Relaxed structures from a DFT study of randomly placed Ge atoms on Al sites in RuAl (Pm-3m); 6.1 per 100 lattice sites, or 12% of the Al sites

They can include metastable forms, forms that only their symmetry keeps from distorting, and reference structures, such as a clean host or a free molecule. Many lattices were held, and may come from another functional. Learned potentials proposed many of the starting structures, and made any amorphous part.

A periodic cell (93 Al, 13 Ge and 106 Ru atoms), relaxed in PBEsol with the lattice free:
212
Lattice="-0.0036 -11.9078 5.9572 2.9733 -5.9558 -11.9198 14.8915 2.9837 2.9831" pbc="T T T"
Ru 2.965 -5.957 -11.883
Ge 4.461 -7.446 -10.431
Ru 2.989 -8.913 -8.952
Ru 5.951 -8.933 -8.965
Ru 2.975 -5.955 -8.972
Ru 2.985 -11.927 -8.911
Ru 5.923 -5.979 -8.944
Ru 8.942 -5.953 -8.929
Ru 11.9 -5.95 -8.939
Ge 4.463 -13.399 -7.45
Al 4.468 -10.385 -7.454
Al 10.413 -10.387 -7.45
Al 7.439 -7.441 -7.451
Al 13.4 -7.439 -7.453
Al 4.468 -4.463 -7.451
Al 7.438 -4.465 -7.49
Al 13.405 -4.463 -7.451
Al 7.438 -10.423 -7.41
Al 4.459 -7.441 -7.411
Al 10.419 -7.442 -7.449
Al 10.414 -4.455 -7.445
Al 16.335 -4.499 -7.446
Ru 2.966 -14.885 -5.968
Ru 5.951 -14.855 -5.965
Ru 2.994 -11.922 -5.986
Ru 5.942 -11.935 -5.957
Ru 8.93 -11.935 -5.955
Ru 11.888 -11.922 -5.975
Ru 2.966 -8.935 -5.956
Ru 5.95 -8.931 -5.961
Ru 8.934 -8.92 -5.965
Ru 11.914 -8.926 -5.958
Ru 14.888 -8.926 -5.963
Ru 2.974 -5.957 -5.961
Ru 11.909 -5.954 -5.964
Ru 14.884 -5.957 -5.951
Ru 5.966 -5.936 -5.952
Ru 2.982 -2.974 -5.973
Ru 11.918 -2.98 -5.958
Ru 14.901 -2.952 -5.97
Ru 8.922 -5.938 -5.949
Ru 5.983 -2.977 -5.927
Ru 8.894 -2.98 -5.918
Al 7.432 -16.412 -4.473
Al 4.497 -16.336 -4.474
Ge 7.442 -13.391 -4.469
Al 13.391 -13.392 -4.471
Al 4.462 -10.422 -4.472
Al 7.445 -10.382 -4.471
Al 10.418 -10.416 -4.51
Al 13.394 -10.421 -4.467
Al 16.338 -10.419 -4.467
Al 7.444 -7.481 -4.466
Al 4.464 -7.438 -4.469
Al 10.42 -7.438 -4.467
Al 13.395 -7.444 -4.467
Al 16.38 -7.436 -4.471
Al 1.484 -4.463 -4.471
Al 4.426 -4.464 -4.471
Ge 7.443 -4.508 -4.468
Al 10.459 -4.46 -4.467
Al 13.402 -4.458 -4.472
Al 16.376 -4.459 -4.473
Al 10.46 -1.484 -4.509
Al 13.392 -1.479 -4.468
Al 4.418 -13.403 -4.434
Al 10.458 -13.392 -4.43
Al 16.377 -1.489 -4.43
Ru 2.949 -14.909 -2.99
Ru 5.965 -14.87 -2.993
Ru 8.91 -14.873 -3.004
Ru 11.909 -14.89 -2.984
Ru 14.903 -14.856 -2.971
Ru 2.977 -11.906 -2.972
Ru 5.967 -11.921 -3.003
Ru 8.931 -11.897 -2.979
Ru 11.894 -11.88 -2.963
Ru 14.901 -11.927 -2.965
Ru 2.975 -8.931 -2.982
Ru 5.947 -8.929 -2.976
Ru 8.952 -8.942 -2.956
Ru 11.894 -8.942 -2.965
Ru 14.883 -8.92 -2.984
Ru 2.966 -5.956 -2.976
Ru 11.918 -5.954 -2.984
Ru 5.969 -5.937 -2.987
Ru 8.915 -5.936 -2.994
Ru 14.887 -5.949 -2.979
Ru 2.98 -2.976 -2.971
Ru 5.994 -2.974 -3.02
Ru 8.909 -2.957 -3.004
Ru 11.899 -2.958 -2.964
Ru 14.884 -2.98 -2.981
Al 4.464 -13.399 -1.491
Al 7.444 -13.397 -1.492
Al 10.41 -13.437 -1.488
Al 13.354 -13.39 -1.491
Ge 16.378 -13.388 -1.493
Al 1.484 -10.416 -1.527
Al 4.464 -10.421 -1.489
Al 7.398 -10.418 -1.49
Ge 10.416 -10.423 -1.491
Al 13.44 -10.415 -1.49
Al 16.376 -10.375 -1.491
Al 1.49 -7.444 -1.481
Al 4.461 -7.439 -1.525
Al 7.439 -7.435 -1.487
Al 10.421 -7.397 -1.491
Al 13.396 -7.44 -1.487
Al 16.377 -7.444 -1.489
Al 1.493 -4.466 -1.483
Al 4.47 -4.459 -1.531
Al 10.419 -4.497 -1.495
Al 13.395 -4.458 -1.487
Al 16.374 -4.459 -1.488
Al 1.487 -1.483 -1.528
Al 4.468 -1.489 -1.495
Al 7.406 -1.491 -1.45
Ge 10.418 -1.537 -1.496
Al 13.438 -1.482 -1.488
Al 7.439 -4.463 -1.449
Ru 2.955 -11.888 0.004
Ru 5.963 -11.924 0.005
Ru 8.929 -11.903 -0.005
Ru 11.895 -11.882 -0.019
Ru 14.899 -11.92 -0.011
Ru 2.975 -8.934 0.029
Ru 5.934 -8.911 0.007
Ru 8.947 -8.947 -0.024
Ru 11.895 -8.939 -0.013
Ru 14.88 -8.928 0.008
Ru 5.912 -5.952 0.038
Ru 8.933 -5.95 -0.001
Ru 3.021 -5.949 0.029
Ru 11.915 -5.95 0.008
Ru 14.884 -5.945 0
Ru 2.973 -2.976 0.025
Ru 5.939 -2.996 0.011
Ru 8.948 -2.957 -0.014
Ru 11.9 -2.959 -0.008
Ru 14.891 -2.975 0.007
Ru 2.963 -0.025 0.01
Ru 5.953 0.008 0.001
Ru 8.976 0.007 -0.034
Ru 11.879 0.005 -0.033
Ru 14.885 0.003 0.014
Al 1.451 -7.4 1.45
Al 7.481 -7.443 1.45
Al 1.484 -13.435 1.486
Al 4.421 -13.395 1.486
Ge 7.449 -13.338 1.486
Al 4.504 -10.453 1.491
Ge 1.484 -10.418 1.489
Al 7.445 -10.379 1.489
Al 10.413 -10.417 1.494
Al 13.393 -10.419 1.492
Al 16.373 -10.413 1.49
Ge 4.461 -7.49 1.495
Al 10.417 -7.445 1.493
Al 13.394 -7.443 1.494
Al 1.449 -4.505 1.49
Al 7.481 -4.464 1.49
Al 10.418 -4.463 1.492
Al 13.401 -4.462 1.491
Ge 4.462 -4.423 1.498
Al 4.505 -1.451 1.494
Al 7.447 -1.486 1.485
Al 10.423 -1.484 1.526
Al 13.396 -1.476 1.487
Al 7.449 1.489 1.484
Al 10.425 1.495 1.528
Al 13.402 1.497 1.488
Ru 2.963 -11.881 2.967
Ru 5.963 -11.924 2.965
Ru 8.952 -11.926 2.997
Ru 11.874 -11.904 3.018
Ru 14.878 -11.899 2.969
Ru 2.953 -8.918 2.969
Ru 5.961 -8.899 2.986
Ru 8.921 -8.929 3.012
Ru 11.9 -8.946 2.984
Ru 14.9 -8.908 2.992
Ru 2.999 -5.962 2.964
Ru 5.936 -5.962 2.958
Ru 8.909 -5.971 2.998
Ru 14.899 -5.97 2.997
Ru 11.912 -5.941 2.969
Ru 5.941 -2.994 2.973
Ru 8.934 -2.973 2.979
Ru 11.917 -2.978 2.982
Ru 14.877 -2.966 2.966
Ru 11.917 0.001 2.974
Ru 14.911 0.026 2.988
Al 1.486 -10.456 4.513
Al 7.402 -10.455 4.468
Al 4.461 -10.415 4.47
Ge 10.416 -10.37 4.466
Al 13.435 -10.414 4.471
Al 4.463 -7.439 4.467
Ge 7.436 -7.437 4.471
Al 10.46 -7.402 4.47
Al 13.359 -7.436 4.474
Al 10.42 -4.464 4.469
Al 13.406 -4.464 4.475
Al 13.409 -1.482 4.474
Ru 8.923 -8.929 5.93
Ru 14.899 -8.907 5.943
Ru 11.895 -8.95 5.957
Ru 5.956 -8.9 5.968
Ru 11.908 -5.942 5.968
Ru 14.929 -5.948 5.965
Al 13.404 -7.439 7.408

A periodic cell (93 Al, 13 Ge and 106 Ru atoms), relaxed in PBEsol with the lattice free:
212
Lattice="-2.9776 5.9618 -11.9132 2.9762 -11.9237 -5.9565 -14.8839 -2.9809 -0.0011" pbc="T T T"
Al -13.393 -7.456 -16.427
Al -10.419 -7.45 -16.379
Al -4.47 -7.452 -16.384
Al -7.444 -7.411 -16.434
Al -1.492 -4.465 -16.376
Al -7.441 -4.461 -16.337
Al -4.468 -4.512 -16.341
Ru -11.932 -8.927 -14.878
Ru -8.892 -8.942 -14.895
Ru -14.868 -5.982 -14.878
Ru -11.936 -5.974 -14.883
Ru -8.912 -5.975 -14.879
Ru -5.975 -5.982 -14.877
Ru -2.966 -5.968 -14.9
Ru 0.013 -5.944 -14.876
Ru -14.891 -2.978 -14.904
Ru -11.887 -2.96 -14.884
Ru -8.957 -2.964 -14.882
Ru -5.912 -2.941 -14.903
Ru -3.009 -2.941 -14.895
Al -13.392 -10.468 -13.402
Al -10.419 -10.425 -13.403
Ge -13.396 -7.452 -13.396
Al -10.42 -7.452 -13.444
Ge -7.447 -7.451 -13.4
Al -4.429 -7.45 -13.407
Al -1.484 -7.449 -13.398
Al -10.423 -4.514 -13.402
Al -4.465 -4.51 -13.405
Al -1.533 -4.466 -13.404
Al -13.394 -4.43 -13.402
Al -7.441 -4.427 -13.406
Al -16.374 -1.495 -13.406
Al -13.435 -1.525 -13.402
Ge -10.422 -1.486 -13.401
Al -7.442 -1.525 -13.403
Ge -4.466 -1.489 -13.352
Al -1.451 -1.491 -13.404
Ge -7.439 1.485 -13.407
Al -4.43 1.528 -13.407
Ru -11.907 -8.914 -11.911
Ru -8.939 -8.906 -11.91
Ru -5.968 -8.92 -11.935
Ru -2.981 -8.939 -11.912
Ru 0.002 -8.94 -11.911
Ru -14.868 -5.975 -11.931
Ru -11.909 -5.988 -11.907
Ru -8.929 -5.987 -11.907
Ru -5.974 -5.973 -11.931
Ru -2.974 -5.964 -11.902
Ru 0.015 -5.951 -11.93
Ru -14.892 -2.982 -11.899
Ru -11.892 -2.963 -11.929
Ru -8.948 -2.967 -11.928
Ru -5.938 -2.973 -11.918
Ru -2.987 -2.969 -11.925
Ru -14.868 0.016 -11.931
Ru -11.888 0.014 -11.925
Ru -8.947 0.016 -11.922
Ru -5.963 0.007 -11.944
Ru -2.987 -0.013 -11.923
Ru -11.912 2.946 -11.897
Ru -8.93 2.944 -11.901
Ru -14.866 2.966 -11.929
Ru -5.969 2.962 -11.928
Ru -2.973 2.981 -11.906
Ru -2.982 5.957 -11.908
Al -7.441 -10.43 -10.465
Al -4.468 -10.432 -10.465
Al -10.416 -10.467 -10.43
Al -13.395 -10.431 -10.424
Al -13.434 -7.451 -10.387
Ge -10.418 -7.451 -10.426
Al -7.402 -7.456 -10.381
Al -4.469 -7.46 -10.418
Al -1.488 -7.456 -10.419
Al -13.392 -4.472 -10.43
Al -7.447 -4.471 -10.433
Al -4.466 -4.472 -10.431
Al -1.483 -4.472 -10.428
Al -10.421 -4.433 -10.431
Al -16.372 -1.486 -10.43
Al -13.392 -1.487 -10.431
Al -10.419 -1.523 -10.388
Al -7.443 -1.489 -10.43
Al -4.467 -1.488 -10.385
Al -1.491 -1.496 -10.427
Al -16.371 1.491 -10.423
Al -13.435 1.495 -10.381
Ge -10.419 1.488 -10.423
Al -7.408 1.493 -10.385
Al -4.468 1.486 -10.428
Al -4.465 4.471 -10.428
Ru -11.886 -8.927 -8.959
Ru -11.887 -5.972 -8.952
Ru -8.953 -5.973 -8.955
Ru -11.898 0.018 -8.955
Ru -8.941 0.018 -8.955
Ru -11.912 -11.925 -8.941
Ru -8.915 -11.913 -8.928
Ru -5.952 -11.893 -8.906
Ru -5.952 -8.978 -8.905
Ru -2.985 -8.982 -8.898
Ru -0.006 -8.958 -8.922
Ru -8.936 -8.94 -8.944
Ru -5.949 -5.953 -8.936
Ru -2.982 -5.959 -8.941
Ru 0.004 -5.967 -8.935
Ru -14.885 -2.981 -8.937
Ru -11.919 -2.983 -8.93
Ru -8.918 -2.985 -8.93
Ru -5.963 -2.989 -8.938
Ru -2.968 -2.992 -8.935
Ru -0.006 -2.973 -8.93
Ru -14.886 -0.007 -8.935
Ru -5.958 -0.002 -8.93
Ru -2.97 0.007 -8.935
Ru -8.969 2.988 -8.938
Ru -5.947 2.987 -8.933
Ru -2.981 2.979 -8.937
Ge -7.498 -10.428 -7.453
Al -13.395 -7.457 -7.452
Al -7.443 -7.418 -7.452
Al -1.49 -7.422 -7.485
Al -13.395 -1.485 -7.452
Al -10.418 -1.489 -7.45
Al -4.463 -1.495 -7.485
Al -10.415 -13.414 -7.448
Al -10.459 -10.435 -7.449
Ge -4.46 -10.439 -7.447
Ge -1.436 -10.434 -7.448
Al 1.524 -10.437 -7.447
Al -10.415 -7.454 -7.409
Al 1.487 -7.453 -7.447
Al -4.465 -7.419 -7.443
Al -13.395 -4.475 -7.449
Al -10.421 -4.471 -7.448
Al -7.442 -4.473 -7.443
Al -4.462 -4.469 -7.441
Al -1.49 -4.476 -7.44
Al -7.44 -1.488 -7.447
Al -1.493 -1.49 -7.443
Al -10.423 1.456 -7.408
Al -7.444 1.494 -7.446
Al -4.467 1.489 -7.441
Al -1.494 1.487 -7.44
Ru -11.911 -11.924 -5.954
Ru -8.917 -11.911 -5.962
Ru -5.958 -11.893 -5.985
Ru -2.98 -11.886 -5.993
Ru -0.006 -11.909 -5.966
Ru -8.917 -8.96 -5.968
Ru -5.952 -8.98 -5.99
Ru -2.966 -8.963 -5.968
Ru -11.91 -8.938 -5.957
Ru -11.914 -5.964 -5.959
Ru -8.931 -5.957 -5.954
Ru -5.956 -5.96 -5.958
Ru -14.882 -2.977 -5.961
Ru -11.911 -2.975 -5.962
Ru -8.927 -2.979 -5.959
Ru 0.003 -2.986 -5.964
Ru -14.883 -0.001 -5.958
Ru -11.915 -0.006 -5.96
Ru -8.924 -0.006 -5.958
Ru -0.025 -8.944 -5.95
Ru -2.96 -5.981 -5.937
Ru -0.005 -5.973 -5.94
Ru -5.942 -2.964 -5.937
Ru -2.992 -2.964 -5.944
Ru -5.94 -0.022 -5.941
Ru -2.988 -0.019 -5.941
Al -10.417 -10.429 -4.467
Al -13.399 -7.454 -4.463
Al -10.417 -7.451 -4.467
Al -7.441 -7.451 -4.508
Al -4.505 -7.461 -4.47
Ge -1.493 -7.453 -4.517
Al 1.525 -7.46 -4.465
Al -13.394 -4.47 -4.469
Al -10.42 -4.473 -4.504
Al -7.441 -4.472 -4.461
Al -4.462 -4.517 -4.499
Al -1.49 -4.434 -4.465
Al -13.393 -1.494 -4.461
Al -10.42 -1.486 -4.465
Al -7.481 -1.489 -4.452
Ge -4.466 -1.488 -4.466
Al -1.451 -1.494 -4.465
Al -4.469 1.527 -4.501
Al -1.493 1.486 -4.467
Al -7.442 -10.439 -4.425
Ru -8.931 -5.968 -2.95
Ru -2.958 -5.977 -2.962
Ru -0.038 -6 -2.983
Ru -11.893 -5.943 -2.968
Ru -14.885 -2.98 -2.982
Ru -11.894 -2.996 -2.965
Ru -8.955 -2.994 -2.971
Ru -5.916 -2.976 -2.988
Ru -3.012 -2.984 -2.982
Ru 0.007 -2.983 -2.983
Ru -5.942 0.011 -2.967
Ru -3.006 -0.011 -2.99
Ru -5.952 -5.961 -2.946
Al -13.434 -4.471 -1.489
Ge -10.417 -4.476 -1.49
Al -7.44 -4.432 -1.528
Al -10.414 -1.491 -1.484
Al -7.443 -1.533 -1.489
Al -1.493 -1.494 -1.493
Al -4.47 -1.491 -1.448

A periodic cell (93 Al, 13 Ge and 106 Ru atoms), relaxed in PBEsol with the lattice free:
212
Lattice="-0.0003 -5.9555 11.9059 -8.9369 8.9408 5.9571 -11.9195 -8.9429 -2.981" pbc="T T T"
Al -13.41 -7.495 -1.527
Al -10.474 -7.45 -1.447
Ru -11.958 -8.947 0.025
Ru -14.881 -5.984 0.003
Ru -8.925 -5.979 -0.011
Ru -11.948 -5.946 -0.012
Ru -8.925 -2.963 -0.001
Ru -5.94 -2.967 -0.049
Al -1.496 -1.486 1.447
Al -10.396 -7.454 1.483
Ge -13.359 -7.4 1.483
Al -10.431 -4.473 1.478
Al -7.444 -4.468 1.478
Al -4.476 -4.464 1.523
Al -16.382 -4.436 1.484
Al -13.412 -4.434 1.528
Al -13.41 -1.494 1.486
Al -10.429 -1.492 1.481
Al -7.442 -1.488 1.527
Al -4.467 -1.487 1.492
Al -4.467 1.485 1.45
Ru -11.955 -8.942 2.949
Ru -14.901 -6 2.947
Ru -8.945 -8.946 2.981
Ru -11.923 -5.971 2.968
Ru -8.944 -5.951 2.977
Ru -5.967 -5.963 2.972
Ru -17.882 -2.984 2.977
Ru -14.899 -2.976 2.98
Ru -11.91 -2.974 2.979
Ru -8.942 -2.989 2.971
Ru -5.958 -2.971 2.982
Ru -2.972 -2.937 3
Ru -17.88 0.03 2.977
Ru -14.917 0.01 2.992
Ru -11.917 -0.005 2.972
Ru -8.939 0.004 2.975
Ru -5.921 0.006 2.999
Ru -8.949 2.994 2.959
Ru -5.952 2.966 2.987
Ru -2.979 0.008 3.052
Al -4.463 -4.505 4.425
Al -13.413 -10.431 4.496
Al -10.437 -10.432 4.461
Al -13.415 -7.455 4.492
Al -10.432 -7.453 4.457
Al -7.45 -7.443 4.464
Al -16.384 -4.476 4.459
Al -13.409 -4.472 4.458
Al -10.431 -4.467 4.466
Al -7.448 -4.467 4.466
Al -19.369 -1.482 4.467
Al -16.392 -1.526 4.462
Al -13.409 -1.485 4.468
Al -10.425 -1.485 4.466
Al -7.484 -1.488 4.467
Ge -4.519 -1.538 4.465
Ge -1.448 -1.539 4.47
Ge -16.387 1.49 4.463
Al -13.366 1.451 4.466
Al -10.431 1.496 4.465
Al -7.489 1.492 4.465
Ge -4.511 1.543 4.463
Ge -13.408 4.421 4.466
Al -10.389 4.472 4.504
Al -7.454 4.47 4.46
Ru -11.914 -8.935 5.946
Ru -8.937 -8.943 5.946
Ru -8.944 -5.96 5.947
Ru -3 -2.96 5.941
Ru -0.007 -2.962 5.942
Ru -17.859 0.012 5.93
Ru -14.919 0.018 5.941
Ru -5.926 0.003 5.922
Ru -2.976 -0.002 5.873
Ru -14.9 2.978 5.933
Ru -11.932 2.998 5.95
Ru -5.949 2.974 5.949
Ru -11.961 5.95 5.922
Ru -11.892 -11.939 5.974
Ru -14.898 -8.937 5.955
Ru -14.897 -5.955 5.951
Ru -11.916 -5.957 5.951
Ru -5.944 -5.931 5.969
Ru -17.88 -2.984 5.953
Ru -14.894 -2.979 5.955
Ru -11.919 -2.977 5.952
Ru -8.939 -2.979 5.953
Ru -5.935 -2.985 5.963
Ru -11.911 -0.003 5.964
Ru -8.939 0.002 5.963
Ru -8.935 2.979 5.964
Ru -8.931 5.958 5.968
Al -13.408 -10.436 7.393
Al -10.423 -10.388 7.446
Al -16.383 -7.453 7.439
Al -13.406 -7.45 7.443
Al -10.428 -7.451 7.442
Al -4.51 -7.492 7.404
Al -7.44 -7.448 7.403
Al -16.387 -4.466 7.439
Al -13.407 -4.469 7.439
Al -10.425 -4.47 7.442
Al -7.488 -4.475 7.445
Ge -4.472 -4.472 7.442
Al -1.448 -4.424 7.44
Al -19.327 -1.483 7.437
Al -16.387 -1.487 7.441
Al -13.413 -1.486 7.44
Al -10.428 -1.49 7.446
Al -7.441 -1.489 7.435
Al -13.413 1.491 7.44
Al -10.428 1.493 7.443
Al -7.438 1.489 7.438
Al -10.435 4.479 7.447
Al -7.445 4.471 7.446
Al -4.464 -1.442 7.471
Al -16.389 1.488 7.483
Al -4.466 1.487 7.475
Ru -8.941 -11.958 8.917
Ru -11.915 -11.911 8.924
Ru -14.883 -8.957 8.938
Ru -11.936 -8.958 8.942
Ru -8.918 -8.919 8.931
Ru -17.873 -5.961 8.923
Ru -14.902 -5.958 8.924
Ru -11.914 -5.954 8.919
Ru -8.926 -5.973 8.943
Ru -5.945 -5.976 8.947
Ru -2.994 -5.97 8.907
Ru -17.874 -2.98 8.931
Ru -14.898 -2.979 8.932
Ru -11.922 -2.982 8.929
Ru -8.94 -2.976 8.93
Ru -5.946 -2.999 8.903
Ru -2.999 -3.003 8.907
Ru -14.893 -0.003 8.936
Ru -11.927 0.004 8.93
Ru -8.928 0.002 8.927
Ru -5.969 0.002 8.937
Ru -11.914 2.978 8.925
Ru -8.93 2.984 8.929
Ru -5.96 2.984 8.936
Ru -8.947 5.972 8.936
Ru -5.935 -8.92 8.991
Ge -13.407 -10.431 10.415
Al -10.382 -10.427 10.411
Al -7.489 -10.43 10.414
Al -10.47 -7.451 10.416
Al -16.389 -7.45 10.417
Al -13.407 -7.412 10.411
Ge -7.492 -7.446 10.415
Ge -4.42 -7.405 10.41
Al -19.368 -4.473 10.378
Al -16.392 -4.474 10.422
Al -13.407 -4.47 10.419
Al -10.426 -4.468 10.419
Al -1.53 -4.465 10.416
Al -7.447 -4.429 10.416
Al -16.392 -1.496 10.42
Al -13.397 -1.485 10.425
Al -10.429 -1.484 10.383
Al -7.452 -1.489 10.421
Al -4.468 -1.494 10.416
Al -13.401 1.495 10.43
Al -10.429 1.492 10.385
Al -7.455 1.491 10.425
Al -10.429 4.434 10.424
Al -7.453 4.474 10.425
Al -4.471 -4.428 10.459
Ru -14.884 -8.955 11.88
Ru -11.931 -8.958 11.887
Ru -14.897 -5.966 11.904
Ru -11.921 -5.953 11.908
Ru -8.92 -5.968 11.891
Ru -5.971 -5.997 11.875
Ru -2.992 -5.968 11.897
Ru -17.899 -5.944 11.925
Ru -17.896 -2.99 11.924
Ru -14.897 -2.977 11.898
Ru -11.905 -2.966 11.918
Ru -8.95 -2.964 11.919
Ru -5.966 -2.976 11.908
Ru -2.955 -2.95 11.93
Ru -14.906 -0.002 11.895
Ru -11.87 0.007 11.946
Ru -8.971 0.005 11.942
Ru -5.956 0.006 11.896
Ru -11.919 2.992 11.948
Ru -8.948 2.96 11.92
Al -16.389 -7.447 13.393
Ge -19.37 -4.468 13.396
Al -16.346 -4.468 13.356
Al -13.41 -4.464 13.398
Al -10.429 -4.503 13.394
Al -7.444 -4.471 13.392
Al -16.382 -1.488 13.404
Al -13.45 -1.481 13.363
Ge -10.434 -1.533 13.396
Al -7.414 -1.481 13.395
Al -4.505 -1.489 13.398
Ge -10.429 1.544 13.406
Al -7.41 1.493 13.398
Ru -8.983 0.006 14.837
Ru -20.83 -5.938 14.861
Ru -14.899 -2.977 14.914
Ru -11.922 -2.94 14.881
Ru -11.916 0.001 14.887
Ru -5.958 0.007 14.889
Ru -8.936 2.983 14.891
Al -10.39 1.491 16.409
Al -7.452 1.452 16.37
